## Cl substituting for Ir at the Σ5 (310)[001] symmetric tilt grain boundary in CsCl-type IrAl, substituting on the most open Ir site, one solute atom per 0.85 nm²
r2SCAN results
remark: not checked against measurements; the solute relaxes over 1 Å off that site
segregation energy relative to a substitutional site in bulk IrAl (negative = favorable segregation): -1.72 eV